Simulation summary

Ir2Zn3Sn5 (space group P21, monoclinic) by r2SCAN → D_calc 9.47 g/cc, energy above the lowest-energy combination of other phases 88 meV/atom, atomisation energy per atom 3.62 eV atom⁻¹, total density of states (TDOS) at EF 0.14 per eV per atom
Ba12Zn7N6 (space group P-3, trigonal), treated as non-magnetic by r2SCAN → D_calc 5.16 g/cc, atomisation energy per atom 3.03 eV atom⁻¹, total density of states (TDOS) at EF 0.29 per eV per atom